DFT results

Task: estimate the HSE06 on r²SCAN geometries result for an In atom (bonded to 5 O; 3.47 Å from the defect) at an O vacancy holding one H (charge +1; as H on metal; the missing O was bonded to 2 In and 2 Zn; nearest metals Zn at 2.0 Å, Zn at 2.0 Å, In at 2.1 Å, Zn at 3.2 Å and Ga at 3.3 Å) in melt-quenched amorphous InGaZnO4 (quench rate 270 K/ps) (remark: such values missed their lab check, which had only other elements; a learned potential made the glass; includes a lasting rearrangement of the glass).
Answer: ¹¹⁵In nuclear quadrupole coupling constant (C_Q) -277 MHz